Within r2SCAN, Sr3Ca4 in I4/mmm is found to have a lattice parameter a of 4.658 Å and a c-axis length of 31.38 Å.

Within r2SCAN, Si(Al) (12-fold site) in Al3C in R-3m (on 1 of 21 sublattice sites) is found to have a lattice parameter a of 3.049 Å, a c-axis length of 19.74 Å, a mean dopant-site bond length (CN = 12) of 2.946 Å and a change in cell volume per atom of -0.721 %.

I(Se) (site 7 of 9) in Hf5SSe9 in P1 (on 1 of 18 sublattice sites) was studied in r²SCAN+D3(BJ), where its lattice parameter a equals 3.735 Å, its cell parameter along the b axis equals 6.262 Å, its c-axis length equals 16.28 Å, its mean dopant-site bond length (CN = 3) equals 2.963 Å and its change in cell volume per atom equals 1.401 %.

Nb(Cr) in Ba2ZrCrO6 in Fm-3m (on 1 of 4 sublattice sites) was studied in r2SCAN, where its lattice parameter a equals 8.168 Å, its mean dopant-site bond length (CN = 6) equals 1.979 Å and its change in cell volume per atom equals 2.445 %.